Formula & System & Method & Remark & Result \\
\hline
Zr_Ti substitutional defect at the 180° DW on (100) in tetragonal PbTiO₃ & under SrTiO₃ epitaxial constraint on a and b, charge state 0, defect at (0.5, 0.5, 0.5) in paraelectric-cell coordinates, wall area per defect 145 Å² & r²SCAN+rVV10 & not checked against measurements & defect binding energy at the domain wall, where positive values favour binding 0.082 eV; abs(E_domain 1 − E_domain 2) of the defect 0.000 eV \\
boron replacing aluminum paired with oxygen replacing nitrogen at the 180-degree domain wall on (101̄0) in wurtzite AlN & IDB*, zigzag orientation, q = +1, defect components at r1 = (0.333, 0.667, 0) and r2 = (-0.333, 0.333, 0) (non-polar parent cell), wall cross-section 93 Å² per defect & HSE06 on r²SCAN+rVV10 geometries & not checked against measurements; uncorrected for its images' field, which can attract the wall & defect binding energy at the domain wall, where positive values favour binding 0.366 eV; abs(E_domain 1 − E_domain 2) of the defect 0.000 eV \\
substitutional Ge_Zr defect at the (010) 180° domain wall of Pca2_1 ZrO₂ & tetragonal order retained and polar layers in registry across the DW, defect charge 0, site (0, 0, 0) of the nonpolar reference cell, 1 defect/54 Å² of DW & PBEsol on r²SCAN+rVV10 geometries & not checked against measurements; the wall slides freely from some places & defect binding energy at the domain wall, where positive values favour binding 0.607 eV \\
Al_Hf–V_O pair at the 180° domain wall lying in the (010) plane of the polar o-phase (Pca2₁) of HfO₂ & Pbca-type DW (tetragonal-mode reversal, no polar-layer shift), charge state +1, complex at (0, 0, 0) and (0.25, -0.25, 0.25) of the nonpolar parent, 3-coordinate O site, 53 Å² of DW per complex & r²SCAN+rVV10 & not checked against measurements; uncorrected for its images' field, which can attract the wall & defect binding energy at the domain wall, where positive values favour binding -0.003 eV; abs(E_domain 1 − E_domain 2) of the defect 0.001 eV \\
O_N–V_Al complex at the 180° domain wall parallel to (213̄0) in wz-AlN & IDB*-type boundary kinked every 2½ cells, advancing by displacement of its kinks, defect in the -2 charge state occupying (0.333, 0.667, 0) and (0.333, 0.667, -0.5) of the non-polar parent structure's cell, 82 Å² of wall per defect & LDA on r²SCAN+rVV10 geometries & not checked against measurements; the defect partly reverses its neighbours; uncorrected for its images' field, which can attract the wall & defect binding energy at the domain wall, where positive values favour binding 0.306 eV; abs(E_domain 1 − E_domain 2) of the defect 0.848 eV \\
Zn_Li defect at the (112̄0) 180° domain wall in R3c LiNbO₃ & Y-wall, charge state +1, defect site (0.25, 0.25, 0.25) in rhombohedral coordinates of the non-polar reference structure, 82 Å² wall area per defect & LDA on r²SCAN+rVV10 geometries & not checked against measurements; uncorrected for its images' field, which can attract the wall & defect binding energy at the domain wall, where positive values favour binding 0.005 eV; abs(E_domain 1 − E_domain 2) of the defect 0.004 eV \\
interstitial proton bonded to nitrogen at a (101̄0)-oriented 180° domain wall of wurtzite GaN & IDB* zigzag wall, q = +1, 99 Å² of wall per defect & r²SCAN+rVV10 & not checked against measurements; uncorrected for its images' field, which can attract the wall & defect binding energy at the domain wall, where positive values favour binding 0.586 eV; abs(E_domain 1 − E_domain 2) of the defect 0.000 eV \\
tin substituted for titanium at the head-to-tail 90° (101) domain boundary in tetragonal PbTiO₃ & defect charge 0, position (0.5, 0.5, 0.5) in the cell of the nonpolar reference structure, wall area per defect 89 Å² & PBEsol on r²SCAN+rVV10 geometries & not checked against measurements & defect binding energy at the domain wall, where positive values favour binding 0.130 eV; abs(E_domain 1 − E_domain 2) of the defect 0.000 eV \\
substitutional Al_Hf defect at the (100) 180° domain wall of Pca2_1 Hf₀.₅Zr₀.₅O₂ & with the tetragonal pattern reversed and the polar layers in register, cations ordered in planes that alternate along c, charge -1, defect at (0, 0, 0) of the non-polar parent's cell, one defect per 51 Å² of wall & r²SCAN+rVV10 & not checked against measurements; the wall slides freely from some places; the wall is held partway through a step, so it depends on the defects' spacing; uncorrected for its images' field, which can attract the wall & defect binding energy at the domain wall, where positive values favour binding 0.271 eV \\
polar orthorhombic Pca2₁ Hf₀.₅Zr₀.₅O₂ with an O vacancy at the 180° domain wall on (010) & with the tetragonal pattern reversed and the polar layers in register, which is locally Pbca, cations ordered in planes that alternate along c, at +1% biaxial strain across the polar axis, charge 0, defect at (0.25, 0.75, 0.25) of the non-polar parent's cell, 3-fold O site, one defect per 53 Å² of wall & PBEsol on r²SCAN+rVV10 geometries & not checked against measurements & defect binding energy at the domain wall, where positive values favour binding 0.017 eV; abs(E_domain 1 − E_domain 2) of the defect 0.000 eV \\
Er dopant on the Al sublattice at the (101̄0)-plane 180° domain wall in wurtzite AlN & IDB* zigzag wall, q = 0, 93 Å² of wall per defect & r²SCAN+rVV10 & not checked against measurements & defect binding energy at the domain wall, where positive values favour binding 0.032 eV; abs(E_domain 1 − E_domain 2) of the defect 0.000 eV \\
bismuth substituted for lead at the head-to-tail 90° (101) domain boundary in tetragonal PbTiO₃ & defect charge +1, position (0, 0, 0) in the cell of the nonpolar reference structure, wall area per defect 89 Å² & LDA on r²SCAN+rVV10 geometries & not checked against measurements; the periodic cell distorts the wall's potential step; uncorrected for its images' field, which can attract the wall & defect binding energy at the domain wall, where positive values favour binding 0.084 eV; abs(E_domain 1 − E_domain 2) of the defect 0.002 eV \\
O-site N at the (011) head-to-tail 90° domain boundary in ferroelectric Pca21 Hf₀.₅Zr₀.₅O₂ & a twin that exchanges b and c, by the operation (a,c,b), cations ordered in planes that alternate along a, charge -1, defect at (0.25, 0.75, 0.75) of the non-polar parent's cell, 3-fold O site, one defect per 75 Å² of wall & PBEsol on r²SCAN+rVV10 geometries & not checked against measurements; the periodic cell distorts the wall's potential step; the wall slides freely from some places; uncorrected for its images' field, which can attract the wall & defect binding energy at the domain wall, where positive values favour binding 0.114 eV \\
polar orthorhombic Pca2₁ HfO₂ with an O vacancy at the 180° domain wall on (010) & DW: locally Pbca (tetragonal pattern inverted, polar layers in register), charge: +2, defect position in nonpolar parent cell: (0.25, 0.75, 0.25), site: 3-fold O, DW area per defect: 53 Å² & LDA on r²SCAN+rVV10 geometries & not checked against measurements; uncorrected for its images' field, which can attract the wall & defect binding energy at the domain wall, where positive values favour binding -0.003 eV; abs(E_domain 1 − E_domain 2) of the defect 0.001 eV \\
magnesium substituted for titanium at the head-to-tail 90° (101) domain boundary in tetragonal PbTiO₃ & defect charge -2, position (0.5, 0.5, 0.5) in the cell of the nonpolar reference structure, wall area per defect 89 Å² & r²SCAN on r²SCAN+rVV10 geometries & not checked against measurements; the periodic cell distorts the wall's potential step; uncorrected for its images' field, which can attract the wall & defect binding energy at the domain wall, where positive values favour binding 0.155 eV; abs(E_domain 1 − E_domain 2) of the defect 0.000 eV \\
Si dopant on the Al sublattice at the (213̄0)-plane 180° domain wall in wurtzite AlN & IDB*, kink density 1 per 2.5 cells, wall displacement via kink migration, charge +1, wall coverage one defect per 82 Å² & HSE06 on r²SCAN+rVV10 geometries & not checked against measurements; uncorrected for its images' field, which can attract the wall & defect binding energy at the domain wall, where positive values favour binding 0.095 eV; abs(E_domain 1 − E_domain 2) of the defect 0.000 eV \\
substitutional Y_Hf defect at the (010) 180° domain wall of Pca2_1 HfO₂ & with the tetragonal pattern reversed and the polar layers in register, which is locally Pbca, at +1% biaxial strain across the polar axis, charge -1, defect at (0, 0, 0) of the non-polar parent's cell, one defect per 53 Å² of wall & HSE06 on r²SCAN+rVV10 geometries & not checked against measurements; uncorrected for its images' field, which can attract the wall & defect binding energy at the domain wall, where positive values favour binding 0.052 eV; abs(E_domain 1 − E_domain 2) of the defect 0.000 eV \\
Y in place of Hf paired with a vacancy of O at the 180° domain wall on (010) in polar orthorhombic (Pca21) Hf0.5Zr0.5O2 & with the tetragonal pattern reversed and the polar layers in register, which is locally Pbca, cations ordered in planes that alternate along c, charge +1, defect at (0, 0, 0) and (0.25, -0.25, -0.25) of the non-polar parent's cell, 3-fold O site, one defect per 53 Å² of wall & r²SCAN on r²SCAN+rVV10 geometries & not checked against measurements; the defect partly reverses its neighbours; the defect changes its form as the wall passes; a layer can be half reversed, so the wall's places are only nominal; the defect's form is only metastable; uncorrected for its images' field, which can attract the wall & defect binding energy at the domain wall, where positive values favour binding -0.057 eV \\
Y dopant on the Al sublattice at the (101̄0)-plane 180° domain wall in wurtzite AlN & zigzag inversion domain boundary IDB*, +4% biaxial strain in the basal plane, charge state 0, one defect per 94 Å² of wall area & r²SCAN+rVV10 & not checked against measurements & defect binding energy at the domain wall, where positive values favour binding 0.195 eV; abs(E_domain 1 − E_domain 2) of the defect 0.000 eV \\
Sc_Al + V_N complex at the (101̄0)-plane 180° domain wall in wurtzite AlN & IDB*, zigzag orientation, q = +1, defect components at r1 = (0.333, 0.667, 0) and r2 = (-0.333, 0.333, 0) (non-polar parent cell), wall cross-section 93 Å² per defect & PBEsol on r²SCAN+rVV10 geometries & not checked against measurements; uncorrected for its images' field, which can attract the wall & defect binding energy at the domain wall, where positive values favour binding 0.300 eV; abs(E_domain 1 − E_domain 2) of the defect 0.000 eV \\
substitutional La_Hf defect at the (010) 180° domain wall of Pca2_1 HfO₂ & with the tetragonal pattern kept and the polar layers in register, at -1% biaxial strain across the polar axis, charge -1, defect at (0, 0, 0) of the non-polar parent's cell, one defect per 53 Å² of wall & LDA on r²SCAN+rVV10 geometries & not checked against measurements; the wall slides freely from some places; uncorrected for its images' field, which can attract the wall & defect binding energy at the domain wall, where positive values favour binding 0.302 eV \\
pair of Mg and Hf atoms, each substituting for Al, at the 180° domain wall on the (101̄0) plane of wurtzite AlN & IDB*, zigzag orientation, q = 0, defect components at r1 = (0.333, 0.667, 0) and r2 = (-0.333, 0.333, -0.5) (non-polar parent cell), wall cross-section 93 Å² per defect & HSE06 on r²SCAN+rVV10 geometries & not checked against measurements & defect binding energy at the domain wall, where positive values favour binding 0.053 eV; abs(E_domain 1 − E_domain 2) of the defect 0.074 eV \\
N in place of O at the 180° domain wall on (010) in polar orthorhombic (Pca21) HfO2 & with the tetragonal pattern reversed and the polar layers in register, which is locally Pbca, at +1% biaxial strain across the polar axis, charge -1, defect at (0.25, 0.25, 0.25) of the non-polar parent's cell, 4-fold O site, one defect per 53 Å² of wall & LDA on r²SCAN+rVV10 geometries & not checked against measurements; uncorrected for its images' field, which can attract the wall & defect binding energy at the domain wall, where positive values favour binding 0.008 eV; abs(E_domain 1 − E_domain 2) of the defect 0.000 eV \\
proton bound to O at the 180° domain wall on (100) in tetragonal BaTiO3 & under SrTiO₃ epitaxial constraint on a and b, charge state +1, defect at (0.5, 0.5, 0) in paraelectric-cell coordinates, wall area per defect 65 Å² & HSE06 on r²SCAN+rVV10 geometries & not checked against measurements; uncorrected for its images' field, which can attract the wall & defect binding energy at the domain wall, where positive values favour binding 0.031 eV; abs(E_domain 1 − E_domain 2) of the defect 0.001 eV \\
Mg_Al + V_N complex at the (101̄0)-plane 180° domain wall in wurtzite AlN & IDB*, zigzag orientation, q = +2, defect components at r1 = (0.333, 0.667, 0) and r2 = (0.333, 0.667, -0.5) (non-polar parent cell), wall cross-section 93 Å² per defect & HSE06 on r²SCAN+rVV10 geometries & not checked against measurements; uncorrected for its images' field, which can attract the wall & defect binding energy at the domain wall, where positive values favour binding 0.467 eV; abs(E_domain 1 − E_domain 2) of the defect 0.268 eV \\
substitutional Si_Hf defect at the (010) 180° domain wall of Pca2_1 HfO₂ & tetragonal order reversed and polar layers in registry across the DW (local Pbca structure), defect charge 0, site (0, 0, 0) of the nonpolar reference cell, 1 defect/53 Å² of DW & r²SCAN+rVV10 & not checked against measurements & defect binding energy at the domain wall, where positive values favour binding 0.010 eV; abs(E_domain 1 − E_domain 2) of the defect 0.000 eV \\
vacancy of Pb paired with a vacancy of O at the head-to-tail 90° domain wall on (101) in tetragonal PbTiO3 & charge 0, defect at (0, 0, 0) and (-0.5, -0.5, 0) of the non-polar parent's cell, one defect per 89 Å² of wall & LDA on r²SCAN+rVV10 geometries & not checked against measurements & defect binding energy at the domain wall, where positive values favour binding 0.231 eV; abs(E_domain 1 − E_domain 2) of the defect 0.534 eV \\
K_Li defect at the (112̄0) 180° domain wall in R3c LiNbO₃ & Y-wall, charge state 0, defect site (0.25, 0.25, 0.25) in rhombohedral coordinates of the non-polar reference structure, 82 Å² wall area per defect & r²SCAN+rVV10 & not checked against measurements & defect binding energy at the domain wall, where positive values favour binding 0.128 eV; abs(E_domain 1 − E_domain 2) of the defect 0.000 eV \\
Fe in place of Ti paired with a vacancy of O at the head-to-tail 90° domain wall on (101) in tetragonal PbTiO3 & charge +1, defect at (0.5, 0.5, 0.5) and (0.5, 0.5, 0) of the non-polar parent's cell, one defect per 89 Å² of wall & PBEsol on r²SCAN+rVV10 geometries & not checked against measurements; the periodic cell distorts the wall's potential step; uncorrected for its images' field, which can attract the wall & defect binding energy at the domain wall, where positive values favour binding 0.237 eV; abs(E_domain 1 − E_domain 2) of the defect 0.122 eV \\
a vacancy of N at the 180° domain wall on (21-30) in wurtzite AlN & an IDB* with a kink every 2½ cells, whose step moves those kinks, charge +1, one defect per 82 Å² of wall & r²SCAN+rVV10 & not checked against measurements; uncorrected for its images' field, which can attract the wall & defect binding energy at the domain wall, where positive values favour binding 0.230 eV; abs(E_domain 1 − E_domain 2) of the defect 0.000 eV \\
substitutional La_Zr defect at the (100) 180° domain wall of Pca2_1 ZrO₂ & tetragonal order retained and polar layers in registry across the DW, defect charge -1, site (0, 0, 0) of the nonpolar reference cell, 1 defect/51 Å² of DW & r²SCAN+rVV10 & not checked against measurements; the wall slides freely from some places; the fixed cell favours places midway through a step; uncorrected for its images' field, which can attract the wall & defect binding energy at the domain wall, where positive values favour binding 0.154 eV \\
Fe dopant on the Al sublattice at the (213̄0)-plane 180° domain wall in wurtzite AlN & IDB*, kink density 1 per 2.5 cells, wall displacement via kink migration, charge 0, wall coverage one defect per 82 Å² & PBEsol on r²SCAN+rVV10 geometries & not checked against measurements & defect binding energy at the domain wall, where positive values favour binding 0.029 eV; abs(E_domain 1 − E_domain 2) of the defect 0.000 eV \\